Relaxed structures from a DFT study of these cases:
- Si on Zn's site with added H near the interface of amorphous Al2O3 on ZnO(11-20)
- Si on Zn's site near the interface of amorphous Al2O3 on ZnO(11-20)

They can include metastable forms and reference structures, such as a clean host or a free molecule. Learned potentials proposed many of the starting structures, and made any amorphous part.

A periodic cell (Al50HO139SiZn63, charge +3), relaxed in r2SCAN:
254
Lattice="11.2082 0 0 0 10.4233 0 0 0 24.4161" pbc="T T T"
Zn 7.53 2.703 0.243
O 3.935 7.166 0.508
O 9.668 1.752 0.574
Zn 3.821 5.166 0.614
O 7.563 10.055 0.609
Zn 9.554 10.216 0.586
O 1.864 4.618 0.747
O 7.556 4.6 0.705
Zn 1.863 2.623 0.788
O 9.461 7.279 0.829
Zn 1.984 7.91 0.758
Zn 7.63 7.936 0.817
O 2.007 9.812 0.795
Zn 3.75 0.076 0.944
O 3.782 2.084 0.856
Zn 9.311 5.248 0.926
O 6.72 2.071 2.215
Zn 10.342 2.517 2.244
Zn 6.639 5.195 2.247
Zn 4.826 7.794 2.234
Zn 6.737 0.12 2.317
O 4.73 4.643 2.284
O 4.886 9.783 2.346
O 10.391 9.766 2.34
Zn 1.04 10.393 2.334
O 1.036 1.957 2.384
Zn 4.885 2.677 2.397
O 10.414 4.511 2.36
O 1.126 7.171 2.427
O 6.68 7.193 2.355
Zn 10.483 7.807 2.406
Zn 1.042 5.218 2.457
O 9.482 1.946 3.934
Zn 7.623 2.607 3.853
O 7.595 4.577 3.92
Zn 3.878 5.215 3.942
O 3.92 7.192 3.907
Zn 7.637 7.787 3.942
O 7.627 9.773 3.926
Zn 9.493 10.395 3.947
O 3.914 1.947 3.968
Zn 2.034 2.551 3.961
O 2.035 4.53 4.001
Zn 9.469 5.15 3.972
O 9.497 7.131 3.987
Zn 2.056 7.825 3.999
O 2.05 9.794 3.98
Zn 3.928 10.386 3.953
O 6.729 1.936 5.547
Zn 10.44 2.543 5.526
Zn 4.87 2.58 5.544
Zn 6.71 5.172 5.531
Zn 4.868 7.767 5.513
O 1.106 1.929 5.609
O 10.441 4.518 5.584
O 4.835 4.555 5.565
Zn 1.092 5.155 5.593
O 1.115 7.133 5.614
O 6.725 7.149 5.594
Zn 10.454 7.756 5.561
O 4.887 9.746 5.588
O 10.436 9.737 5.586
Zn 1.087 10.377 5.562
Zn 6.754 10.385 5.556
Zn 7.691 2.53 7.133
Zn 3.89 10.393 7.089
O 3.928 1.922 7.195
O 9.546 1.885 7.198
Zn 2.058 2.572 7.178
O 2.055 4.539 7.226
O 7.659 4.504 7.151
Zn 9.532 5.129 7.198
Zn 3.916 5.153 7.171
O 3.947 7.144 7.181
O 9.538 7.113 7.208
Zn 2.064 7.733 7.195
Zn 7.681 7.74 7.173
O 2.077 9.711 7.171
O 7.665 9.723 7.233
Zn 9.557 10.335 7.219
Zn 4.929 2.512 8.736
Zn 6.709 5.114 8.721
O 6.766 1.862 8.82
Zn 10.511 2.508 8.767
O 4.844 4.458 8.822
O 10.493 4.475 8.817
O 6.72 7.114 8.828
Zn 4.867 7.703 8.771
Zn 10.518 7.713 8.769
O 10.587 9.699 8.843
Zn 6.785 10.339 8.828
Zn 1.213 10.361 8.77
O 1.189 1.894 8.856
Zn 1.142 5.12 8.851
O 1.187 7.117 8.885
O 4.788 9.831 8.916
O 7.661 4.475 10.312
O 7.889 9.547 10.336
O 2.469 9.768 10.295
Si 4.019 10.31 10.321
O 4.024 1.559 10.411
O 9.604 1.825 10.421
Zn 7.741 2.497 10.383
Zn 9.556 5.031 10.445
Zn 3.92 5.096 10.415
O 9.61 7.021 10.37
O 3.977 7.061 10.393
Zn 7.729 7.5 10.427
Zn 2.143 7.753 10.438
Zn 2.102 2.463 10.463
O 2.076 4.437 10.475
Zn 9.785 10.29 10.503
H 7.767 9.626 11.307
O 4.92 9.657 11.513
Zn 10.625 2.413 11.984
Zn 6.794 5.08 11.984
Zn 10.484 7.577 12.024
Zn 4.879 7.7 12.015
O 1.306 1.793 12.141
O 6.752 1.809 12.056
O 10.538 4.368 12.053
O 4.884 4.461 12.087
Zn 1.152 5.123 12.14
Zn 4.87 2.463 12.156
O 6.738 7.073 12.188
O 1.251 7.188 12.165
O 10.5 9.564 12.223
Zn 1.066 10.32 12.544
Zn 6.321 10.367 12.644
O 8.023 4.138 13.087
O 9.218 6.526 13.127
O 7.945 9.337 13.093
O 2.684 9.425 13.223
O 9.309 1.538 13.381
O 3.656 1.665 13.446
Al 7.77 2.469 13.412
O 2.442 4.276 13.373
O 3.759 6.816 13.381
Al 9.665 4.848 13.626
Al 4.011 5.066 13.59
Al 7.873 7.587 13.567
Al 2.263 7.747 13.566
Al 2.137 2.544 13.722
Al 9.5 9.959 13.922
Al 3.711 0.07 14.198
O 0.525 2.945 14.311
O 0.156 5.619 14.33
O 5.428 10.134 14.391
O 11.15 0.264 14.537
O 6.718 2.039 14.752
Al 10.373 1.982 14.815
O 9.707 8.35 14.846
O 4.897 4.279 14.874
O 1.246 8.151 15.022
O 9.488 3.714 15.064
Al 10.973 7.135 15.139
O 7.373 7.264 15.225
Al 1.25 4.441 15.275
Al 6.764 0.348 15.41
O 8.528 0.103 15.471
O 2.58 0.294 15.61
O 2.476 2.987 15.732
O 2.713 5.582 15.709
Al 0.986 9.849 15.711
Al 6.097 3.244 15.907
Al 3.723 4.184 16.288
O 4.868 7.764 16.301
O 6.857 4.834 16.358
Al 6.196 6.51 16.43
Al 8.713 7.64 16.447
O 10.197 1.836 16.578
O 10.209 6.649 16.644
Al 10.03 3.597 16.758
O 0.371 4.435 16.84
Al 3.165 1.553 16.904
O 4.617 2.697 16.893
O 6.282 0.017 17.036
Al 3.412 6.786 16.998
Al 9.468 0.214 17.081
O 11.179 9.811 17.182
O 7.199 2.582 17.272
O 4.589 5.439 17.438
O 1.718 6.899 17.719
O 7.334 7 17.729
O 8.856 8.941 17.668
Al 5.001 9.116 17.673
O 3.88 0.065 17.835
Al 7.455 4.233 17.887
Al 0.175 5.968 17.982
O 9.182 4.363 18.116
Al 6.974 1.16 18.274
O 2.115 1.624 18.394
O 3.907 7.881 18.481
O 8.664 0.781 18.612
O 2.816 4.174 18.786
Al 11.08 9.057 18.835
Al 7.659 8.319 18.874
Al 4.528 4.553 19.029
Al 1.325 3.095 19.101
O 10.673 7.33 19.113
Al 2.799 0.174 19.221
O 6.284 4.17 19.203
Al 2.355 7.693 19.183
O 6.161 9.249 19.159
O 1.615 9.276 19.305
O 10.877 2.404 19.384
O 0.386 4.766 19.356
Al 9.973 3.964 19.744
O 6.257 1.512 19.94
Al 9.68 1.284 20.099
O 10.369 9.968 20.175
O 8.627 2.805 20.282
O 2.159 6.648 20.49
O 8.147 7.786 20.466
Al 5.694 10.316 20.519
Al 6.963 3.151 20.559
Al 9.781 6.991 20.649
Al 2.355 4.836 20.698
O 3.892 10.343 20.664
O 1.817 3.072 20.847
O 4.207 4.769 20.761
O 9.474 5.253 20.882
O 6.868 4.422 21.798
O 11.033 7.663 21.758
O 6.647 9.68 21.855
O 1.369 0.201 22.012
O 10.12 1.185 21.961
Al 10.871 9.938 21.951
Al 5.279 5.112 22.117
O 5.446 6.873 22.128
Al 7.095 7.81 22.112
Al 1.65 2.006 22.197
Al 1.591 7.107 22.16
O 1.846 5.282 22.376
Al 3.112 10.133 22.365
Al 8.657 4.96 22.496
O 2.917 8.293 22.533
O 3.29 1.597 22.735
O 8.489 6.817 22.742
O 8.763 3.305 23.075
Al 10.104 2.283 23.357
Al 4.57 7.938 23.405
O 10.167 9.236 23.442
O 0.66 2.816 23.473
O 4.618 4.183 23.495
Al 10.223 7.376 23.549
O 6.125 1.583 23.636
O 10.288 5.322 23.574
O 4.513 9.823 23.575
Al 6.362 10.172 23.628
Al 4.554 2.407 23.682
Al 0.831 5.055 23.763
O 6.387 8.254 23.81
O 0.86 6.982 23.914

A periodic cell (Al50HO139SiZn63, charge +3), relaxed in r2SCAN:
254
Lattice="11.2082 0 0 0 10.4233 0 0 0 24.4161" pbc="T T T"
Zn 7.533 2.682 0.238
O 3.937 7.146 0.503
O 9.637 1.723 0.586
Zn 3.822 5.144 0.613
O 7.552 10.034 0.615
Zn 9.542 10.19 0.589
O 7.549 4.574 0.727
Zn 1.846 2.601 0.782
O 1.86 4.611 0.755
O 9.458 7.265 0.838
Zn 1.991 7.907 0.759
Zn 7.627 7.919 0.823
O 2.003 9.803 0.822
Zn 3.749 0.064 0.939
O 3.77 2.069 0.855
Zn 9.302 5.229 0.918
O 6.696 2.064 2.222
Zn 10.319 2.511 2.239
Zn 6.622 5.189 2.25
Zn 4.814 7.797 2.213
Zn 6.718 0.117 2.309
O 4.716 4.634 2.294
Zn 1.02 10.396 2.342
O 1.014 1.957 2.391
Zn 4.862 2.669 2.397
O 10.395 4.505 2.374
O 1.106 7.163 2.415
O 6.664 7.187 2.361
Zn 10.467 7.804 2.412
O 4.865 9.783 2.369
O 10.373 9.761 2.356
Zn 1.022 5.212 2.453
Zn 7.595 2.624 3.848
O 9.451 1.955 3.933
O 7.563 4.593 3.943
Zn 3.857 5.22 3.936
O 3.889 7.197 3.873
Zn 7.605 7.793 3.95
O 7.598 9.777 3.929
Zn 9.462 10.405 3.949
O 3.882 1.958 3.977
Zn 2.006 2.565 3.956
O 2.012 4.543 4.007
Zn 9.437 5.16 3.967
O 9.463 7.14 3.99
Zn 2.028 7.835 3.978
O 2.02 9.801 4.003
Zn 3.893 10.402 3.961
Zn 4.829 7.823 5.444
O 6.693 1.963 5.537
Zn 10.404 2.569 5.516
Zn 6.67 5.197 5.545
Zn 6.709 10.415 5.536
O 1.068 1.948 5.602
Zn 4.833 2.583 5.555
O 10.402 4.543 5.595
O 4.801 4.559 5.571
Zn 1.048 5.184 5.573
O 1.071 7.16 5.591
O 6.672 7.179 5.618
Zn 10.414 7.787 5.553
O 4.833 9.79 5.626
O 10.403 9.764 5.604
Zn 1.054 10.4 5.572
Zn 7.639 2.558 7.127
Zn 3.837 5.161 7.134
O 3.84 7.147 7.064
Zn 3.877 0.01 7.175
O 9.5 1.932 7.186
Zn 2.021 2.571 7.161
O 1.994 4.541 7.214
O 7.611 4.535 7.174
Zn 9.481 5.162 7.196
O 9.492 7.143 7.195
Zn 1.993 7.822 7.156
Zn 7.663 7.812 7.168
O 2.039 9.788 7.219
O 7.618 9.783 7.207
Zn 9.514 10.385 7.227
O 3.912 1.976 7.252
Zn 4.975 7.538 8.49
Zn 4.897 2.723 8.746
O 6.679 1.945 8.805
Zn 10.438 2.544 8.767
O 10.413 4.52 8.847
Zn 1.035 5.184 8.766
Zn 6.75 5.174 8.776
O 1.041 7.17 8.782
Zn 10.375 7.809 8.776
Zn 1.174 10.422 8.825
Zn 6.715 10.398 8.81
O 1.141 1.969 8.863
O 4.801 4.71 8.86
O 6.775 7.163 8.877
O 4.743 9.673 8.928
O 10.532 9.779 8.877
Zn 2.028 2.818 10.346
O 3.882 7.533 10.252
Si 4.01 9.2 10.34
O 7.696 9.709 10.348
O 9.498 1.863 10.383
Zn 7.664 2.604 10.366
O 7.615 4.574 10.404
O 9.509 7.126 10.41
Zn 1.884 7.531 10.414
O 2.418 9.698 10.382
O 3.985 2.283 10.53
O 2.045 4.798 10.462
Zn 9.507 5.129 10.486
Zn 3.967 5.23 10.547
Zn 9.559 10.301 10.507
H 3.93 1.322 10.62
Zn 7.617 7.752 10.552
O 4.953 9.614 11.578
O 1.26 1.84 11.928
Zn 10.546 2.387 11.912
O 6.76 1.893 12.046
Zn 10.441 7.678 12.024
Zn 6.785 10.334 11.963
O 10.519 4.345 12.053
Zn 6.812 5.228 12.117
Zn 1.244 10.281 12.092
O 4.905 4.699 12.178
O 1.214 7.248 12.219
O 10.562 9.655 12.159
Zn 1.085 5.186 12.264
Zn 4.954 2.693 12.37
O 6.761 7.208 12.417
O 9.274 6.501 13.139
Zn 5.195 8.25 13.103
O 8.007 4.143 13.153
O 2.511 4.248 13.225
O 8.016 9.407 13.218
O 2.68 9.515 13.207
O 9.356 1.55 13.4
O 3.636 1.707 13.437
Al 7.792 2.45 13.427
Al 2.094 2.546 13.375
O 3.781 6.941 13.45
Al 9.669 4.817 13.631
Al 8.04 7.657 13.643
Al 2.283 7.851 13.552
Al 3.947 5.165 13.75
Al 9.612 10.028 13.892
Al 3.705 0.138 14.213
O 0.679 2.881 14.329
O 0.264 5.545 14.314
O 5.371 9.919 14.329
O 11.177 0.289 14.582
O 6.761 1.915 14.75
O 9.881 8.334 14.723
Al 10.468 1.988 14.831
O 4.915 4.129 14.816
O 9.572 3.683 15.046
Al 11.137 7.078 15.098
O 1.343 8.163 15.052
Al 6.796 0.171 15.286
O 7.544 7.387 15.339
Al 1.3 4.316 15.376
O 2.85 5.519 15.543
O 8.585 10.397 15.511
O 2.614 0.299 15.659
Al 1.017 9.869 15.72
Al 6.193 3.178 15.911
O 2.443 3.029 16.073
O 6.862 4.852 16.222
Al 3.824 4.091 16.286
O 4.981 7.683 16.263
Al 8.998 7.849 16.292
Al 6.352 6.538 16.412
O 10.198 1.825 16.581
O 10.32 6.712 16.596
Al 9.949 3.571 16.794
O 0.299 4.429 16.839
O 4.716 2.595 16.872
Al 3.48 6.712 16.949
O 6.304 0.025 16.965
Al 3.184 1.551 16.977
Al 9.474 0.22 17.097
O 11.135 9.747 17.177
O 7.312 2.722 17.286
O 4.527 5.321 17.463
Al 5.034 9.113 17.643
O 1.77 6.764 17.665
O 8.752 8.826 17.698
O 3.924 0.047 17.87
Al 7.416 4.56 17.9
Al 0.183 5.914 17.979
O 7.213 6.606 17.979
O 9.175 4.441 18.136
Al 7 1.237 18.178
O 3.906 7.853 18.374
O 2.136 1.56 18.485
O 8.661 0.758 18.593
O 2.799 4.117 18.918
Al 7.611 8.102 18.878
Al 11.115 9.026 18.853
Al 4.507 4.509 19.081
O 10.705 7.298 19.098
Al 2.377 7.608 19.119
O 6.166 9.129 19.117
Al 2.834 0.107 19.248
Al 1.322 3.04 19.152
O 6.259 4.15 19.203
O 10.857 2.378 19.345
O 1.65 9.2 19.268
O 0.384 4.734 19.368
Al 9.967 3.946 19.738
O 6.278 1.47 19.872
Al 9.679 1.26 20.091
O 10.39 9.949 20.163
O 8.643 2.777 20.297
Al 6.97 3.123 20.51
O 2.185 6.616 20.472
O 8.172 7.731 20.488
Al 5.744 10.26 20.454
Al 9.816 6.959 20.639
Al 2.356 4.787 20.719
O 3.939 10.28 20.667
O 4.212 4.73 20.817
O 1.746 3.041 20.913
O 9.494 5.232 20.895
O 11.049 7.663 21.746
O 6.89 4.374 21.79
O 6.657 9.647 21.835
Al 10.88 9.897 21.946
O 1.391 0.135 22.002
O 10.135 1.151 21.96
Al 5.31 5.072 22.136
O 5.473 6.834 22.138
Al 1.613 7.099 22.134
Al 7.115 7.776 22.117
Al 1.643 1.937 22.226
O 1.848 5.282 22.386
Al 3.148 10.097 22.352
Al 8.666 4.93 22.489
O 2.946 8.26 22.526
O 3.304 1.555 22.728
O 8.493 6.781 22.771
O 8.792 3.292 23.1
Al 10.112 2.239 23.368
Al 4.587 7.906 23.4
O 10.156 9.213 23.442
O 0.669 2.706 23.521
O 4.641 4.154 23.52
O 6.13 1.557 23.64
O 10.307 5.314 23.591
Al 10.216 7.359 23.554
O 4.523 9.793 23.588
Al 6.367 10.148 23.613
Al 4.557 2.377 23.682
Al 0.847 5.109 23.785
O 6.4 8.234 23.805
O 0.866 6.999 23.906

A periodic cell (Al50HO139SiZn63, charge +3), relaxed in r2SCAN:
254
Lattice="11.2082 0 0 0 10.4233 0 0 0 24.4161" pbc="T T T"
Zn 7.546 2.705 0.24
O 3.922 7.171 0.505
O 9.648 1.778 0.552
Zn 3.82 5.165 0.595
O 7.536 10.062 0.63
Zn 9.53 10.238 0.595
Zn 1.83 2.629 0.739
O 7.536 4.588 0.733
O 3.765 2.116 0.819
O 1.841 4.638 0.752
O 9.432 7.308 0.841
Zn 1.984 7.941 0.797
O 1.988 9.84 0.811
Zn 3.732 0.105 0.934
Zn 9.274 5.276 0.944
Zn 7.596 7.957 0.857
O 6.677 2.084 2.226
Zn 10.302 2.543 2.245
Zn 0.999 0.001 2.338
Zn 6.691 0.137 2.337
O 4.689 4.66 2.29
Zn 6.607 5.2 2.267
Zn 4.787 7.807 2.257
O 1.002 1.991 2.352
Zn 4.841 2.691 2.395
O 10.374 4.539 2.381
O 1.088 7.189 2.432
O 6.641 7.201 2.377
Zn 10.445 7.835 2.434
O 4.839 9.799 2.354
O 10.347 9.796 2.358
Zn 1.007 5.233 2.473
O 9.428 1.973 3.926
Zn 7.564 2.63 3.873
O 3.869 7.212 3.922
O 3.856 1.971 3.961
Zn 1.974 2.577 3.951
O 1.986 4.556 4.022
O 7.537 4.602 3.957
Zn 3.835 5.233 3.959
Zn 9.414 5.176 3.993
O 9.443 7.16 4
Zn 2.002 7.846 4.019
Zn 7.576 7.808 3.981
O 1.984 9.817 3.992
O 7.563 9.796 3.953
Zn 3.863 10.406 3.955
Zn 9.43 10.419 3.967
Zn 10.366 2.574 5.535
Zn 4.795 7.796 5.546
O 1.034 1.957 5.589
O 6.651 1.972 5.559
Zn 4.788 2.604 5.553
O 4.761 4.581 5.606
O 10.373 4.55 5.614
Zn 1.028 5.181 5.613
Zn 6.642 5.198 5.571
O 1.046 7.16 5.621
O 6.653 7.179 5.626
Zn 10.382 7.785 5.591
O 4.797 9.778 5.601
O 10.351 9.769 5.62
Zn 1.003 10.404 5.566
Zn 6.67 10.416 5.58
Zn 3.783 10.411 7.104
O 9.457 1.921 7.192
O 3.84 1.952 7.222
Zn 1.96 2.591 7.175
Zn 7.607 2.57 7.155
O 7.574 4.548 7.207
O 1.979 4.556 7.25
Zn 3.837 5.183 7.222
Zn 9.456 5.166 7.231
O 9.457 7.149 7.229
O 3.86 7.173 7.207
Zn 1.975 7.77 7.215
Zn 7.598 7.785 7.218
O 1.956 9.75 7.194
O 7.563 9.768 7.252
Zn 9.457 10.367 7.257
Zn 4.905 2.616 8.67
O 1.058 1.905 8.825
O 6.675 1.907 8.835
Zn 10.368 2.539 8.793
Zn 6.657 5.2 8.795
Zn 4.795 7.678 8.812
Zn 10.398 7.767 8.813
Zn 1.035 10.36 8.793
O 4.772 4.524 8.895
O 10.405 4.514 8.861
Zn 1.058 5.15 8.867
O 1.066 7.138 8.878
O 6.666 7.19 8.894
O 4.673 9.836 8.891
O 10.398 9.751 8.941
Zn 6.728 10.362 8.896
O 2.326 9.689 10.238
Si 3.877 10.175 10.294
O 9.479 1.884 10.441
Zn 1.888 2.563 10.409
Zn 7.596 2.571 10.434
O 7.571 4.547 10.385
O 9.466 7.101 10.407
Zn 2.073 7.686 10.427
O 3.819 1.462 10.458
O 2.028 4.496 10.502
Zn 9.455 5.11 10.48
O 3.924 7.054 10.452
Zn 7.618 7.775 10.513
O 7.564 9.747 10.549
Zn 3.927 5.069 10.597
Zn 9.446 10.322 10.597
H 3.901 1.624 11.434
O 4.777 9.64 11.515
Zn 10.547 2.475 11.964
Zn 10.408 7.609 12.027
O 1.23 1.833 12.102
O 6.724 1.925 12.122
O 10.488 4.431 12.073
Zn 6.764 5.181 12.076
Zn 4.839 7.717 12.09
Zn 1.109 5.159 12.182
O 1.168 7.212 12.163
Zn 6.531 10.317 12.222
O 4.857 4.649 12.311
O 6.723 7.184 12.294
O 10.338 9.579 12.286
Zn 0.905 10.374 12.542
O 2.554 9.504 13.139
Zn 5.198 2.828 13.192
O 8.009 4.194 13.16
O 9.215 6.593 13.223
O 3.621 1.685 13.272
O 9.365 1.582 13.379
Al 7.849 2.494 13.418
O 2.398 4.307 13.433
O 3.682 6.923 13.463
Al 2.191 7.834 13.515
O 7.815 9.449 13.546
Al 2.107 2.546 13.662
Al 9.652 4.889 13.675
Al 7.837 7.628 13.679
Al 3.896 5.199 13.872
Al 3.726 0.07 14.044
Al 9.539 9.955 14.023
O 5.408 10.157 14.198
O 0.525 2.938 14.319
O 0.184 5.618 14.354
O 0.004 0.272 14.531
O 6.751 1.998 14.715
Al 10.382 1.968 14.857
O 4.938 4.119 14.872
O 1.271 8.147 15.031
O 9.76 8.377 14.968
Al 6.888 0.141 15.139
O 9.517 3.723 15.108
Al 1.316 4.405 15.225
Al 11.005 7.134 15.159
O 7.462 7.175 15.324
O 2.664 0.243 15.545
O 8.705 0.268 15.532
O 2.9 5.515 15.646
O 2.52 2.915 15.699
Al 1.056 9.85 15.692
Al 6.169 3.136 15.974
O 4.977 7.707 16.259
O 6.941 4.738 16.418
Al 3.696 4.048 16.497
Al 6.291 6.422 16.523
Al 8.798 7.62 16.514
O 10.369 1.883 16.643
O 10.301 6.622 16.685
Al 3.24 1.448 16.843
Al 10.15 3.631 16.761
O 0.502 4.451 16.849
O 6.405 10.29 16.829
O 4.698 2.548 16.857
Al 3.556 6.767 16.962
Al 9.594 0.263 17.113
O 0.078 9.827 17.183
O 7.26 2.467 17.308
O 4.739 5.443 17.429
Al 5.129 9.093 17.556
O 1.881 6.843 17.707
O 8.995 8.939 17.711
O 3.993 0.013 17.794
O 7.407 7.025 17.793
Al 7.564 4.094 17.923
Al 0.309 5.971 17.979
O 9.297 4.35 18.14
Al 7.007 0.972 18.216
O 2.172 1.514 18.344
O 3.006 3.975 18.346
O 4.06 7.872 18.47
O 8.732 0.768 18.625
Al 11.165 9.045 18.817
Al 7.758 8.367 18.886
Al 1.469 3.03 19.01
Al 4.598 4.518 18.987
O 10.789 7.304 19.121
O 6.312 9.412 19.081
Al 2.901 0.111 19.173
O 6.339 4.127 19.2
Al 2.5 7.679 19.164
O 1.712 9.231 19.27
O 10.991 2.417 19.42
O 0.619 4.763 19.392
Al 10.091 3.962 19.764
O 6.333 1.503 19.934
Al 9.746 1.286 20.084
O 10.46 9.968 20.15
O 8.711 2.832 20.265
O 2.187 6.699 20.505
O 8.207 7.811 20.478
Al 5.754 10.342 20.519
Al 7.029 3.112 20.55
Al 9.841 7.016 20.634
O 3.956 10.316 20.644
O 4.12 4.809 20.654
Al 2.228 4.898 20.736
O 1.979 3.082 20.763
O 9.592 5.268 20.886
O 6.862 4.418 21.759
O 11.049 7.726 21.764
O 10.116 1.164 21.941
O 6.665 9.668 21.86
Al 10.897 9.928 21.941
O 1.402 0.206 21.976
Al 5.251 5.112 22.027
Al 1.704 2.012 22.128
O 5.447 6.872 22.102
Al 7.106 7.806 22.119
Al 1.589 7.171 22.167
Al 3.148 10.143 22.339
O 1.771 5.326 22.384
Al 8.691 4.974 22.476
O 2.934 8.312 22.537
O 3.334 1.594 22.687
O 8.496 6.812 22.736
O 8.787 3.321 23.044
Al 10.119 2.277 23.326
O 0.684 2.766 23.407
O 4.582 4.201 23.424
Al 4.578 7.938 23.408
O 10.158 9.264 23.449
O 6.139 1.595 23.625
O 10.279 5.352 23.61
Al 10.198 7.416 23.57
O 4.524 9.829 23.582
Al 6.363 10.176 23.632
Al 4.566 2.423 23.655
Al 0.814 5.159 23.813
O 6.391 8.242 23.808
O 0.85 7.043 23.927
